{"compound": "Ni5Au7AgIn3", "space_group": "Amm2", "system": "As substituting for In (next to 10 Au and 2 Ni), 1 in 6", "method": "DFT-PBEsol", "lattice constant a [Å]": 8.978, "lattice constant b [Å]": 5.629, "lattice constant c [Å]": 9.852, "mean distance from the doped site to its 12 nearest neighbours [Å]": 2.841, "change in volume per atom [%]": -0.327}
{"compound": "CsCl-type AlRh", "system": "substitutional platinum on the rhodium site, 12.5% Pt", "method": "DFT-PBEsol", "lattice constant a [Å]": 2.984, "mean distance from the doped site to its 8 nearest neighbours [Å]": 2.603, "change in volume per atom [%]": 1.188}
{"compound": "TiSnSe₄", "space_group": "P3m1", "system": "substitutional aluminum on the tin site, 1 in 4", "method": "rVV10", "lattice constant a [Å]": 3.728, "lattice constant c [Å]": 12.15, "mean distance from the doped site to its 6 nearest neighbours [Å]": 2.602, "change in volume per atom [%]": -3.286}
{"compound": "Al₆As₂PSb₃", "space_group": "P31m", "system": "substitutional gallium on the aluminum site (next to 1 As and 3 Sb), 1 in 18", "method": "DFT-PBEsol", "lattice constant a [Å]": 7.187, "lattice constant c [Å]": 6.839, "mean distance from the doped site to its 4 nearest neighbours [Å]": 2.558, "change in volume per atom [%]": -0.144}